Computed values

Within r²SCAN+U, Ti$_9$GeO$_{20}$ (I$\bar{4}$, no. 82) is found to have a D$_{calc}$ of 4.01 g cm⁻³ and a ΔE vs. competing phases of 10 meV/atom.
Within r2SCAN, Nb$_4$WReB$_4$ (P4/m, no. 83) is found to have a D$_{calc}$ of 10.75 g cm⁻³, a ΔE vs. competing phases of 1 meV/atom, an E$_{coh}$ of 7.31 eV per atom and a DOS at E$_F$ of 0.34 per eV per atom.
Within r²SCAN+U, MnSb2O4 (P42/mbc) is found to have a D$_{calc}$ of 5.22 g cm⁻³ and a ΔE vs. competing phases of -34 meV/atom. In experiments on MnSb2O4 (P42/mbc), the density is 5.31 g/cm³ (Pb3O4 type, X-ray density).
Within r2SCAN, InGa$_6$TcSi$_8$O$_{28}$ (P1, no. 1) is found to have a D$_{calc}$ of 4.46 g cm⁻³ and an E$_{coh}$ of 5.73 eV per atom.
Within r²SCAN+rVV10, CdSiTe$_3$ (C2/m, no. 12) (non-spin-polarized) is found to have a D$_{calc}$ of 5.21 g cm⁻³ and an E$_{coh}$ of 2.93 eV per atom.
Sc3Zr6C8 (P-3m1) was studied in r2SCAN, where its D$_{calc}$ equals 5.46 g cm⁻³, its ΔE vs. competing phases equals 30 meV/atom, its E$_{coh}$ equals 7.16 eV per atom and its DOS at E$_F$ equals 0.26 per eV per atom.
CuHg2Be2GaTe6 (P21) was studied in r²SCAN+rVV10, where its D$_{calc}$ equals 6.63 g cm⁻³, its ΔE vs. competing phases equals 30 meV/atom and its E$_{coh}$ equals 2.90 eV per atom.
Within r²SCAN+rVV10, Be3N2 (Ia-3) is found to have a D$_{calc}$ of 2.75 g cm⁻³ and an E$_{coh}$ of 5.51 eV per atom. Experiment gives it a density of 2.7 g/cm³ (298 K).
K$_3$NaZn$_{12}$O$_{14}$ (Pm, no. 6) was studied in r²SCAN+rVV10, where its D$_{calc}$ equals 4.96 g cm⁻³, its ΔE vs. competing phases equals 20 meV/atom and its E$_{coh}$ equals 3.75 eV per atom.
KLiTa$_4$Te$_3$ (Cmcm, no. 63) was studied in r2SCAN, where its D$_{calc}$ equals 8.66 g cm⁻³, its ΔE vs. competing phases equals 31 meV/atom, its E$_{coh}$ equals 5.14 eV per atom and its DOS at E$_F$ equals 0.51 per eV per atom.
Y$_2$Th$_4$SnSe$_{12}$ (Pm, no. 6) was studied in r²SCAN+rVV10, where its D$_{calc}$ equals 7.40 g cm⁻³, its ΔE vs. competing phases equals 63 meV/atom and its E$_{coh}$ equals 5.53 eV per atom.
Bi2OS2 (P4/nmm) was studied in rev-vdW-DF2, where its D$_{calc}$ equals 7.51 g cm⁻³ and its ΔE vs. competing phases equals -7 meV/atom.
YHfN$_2$ (R$\bar{3}$m, no. 166) was studied in r2SCAN, where its D$_{calc}$ equals 9.53 g cm⁻³, its ΔE vs. competing phases equals -16 meV/atom, its E$_{coh}$ equals 7.02 eV per atom and its DOS at E$_F$ equals 0.21 per eV per atom.
Within r2SCAN, CsTh$_6$Al$_7$Sn$_2$Si$_9$ (P$\bar{6}$m2, no. 187) is found to have a D$_{calc}$ of 6.31 g cm⁻³, a ΔE vs. competing phases of 41 meV/atom, an E$_{coh}$ of 4.84 eV per atom and a DOS at E$_F$ of 0.55 per eV per atom.
Rh$_4$GeSbAs$_2$ (Pm, no. 6) was studied in r²SCAN+rVV10, where its D$_{calc}$ equals 9.76 g cm⁻³, its ΔE vs. competing phases equals 25 meV/atom, its E$_{coh}$ equals 5.08 eV per atom and its DOS at E$_F$ equals 0.39 per eV per atom.
Within r2SCAN, RaGa$_4$O$_7$ (P6$_3$/m, no. 176) is found to have a D$_{calc}$ of 6.57 g cm⁻³, a ΔE vs. competing phases of -3 meV/atom and an E$_{coh}$ of 5.01 eV per atom.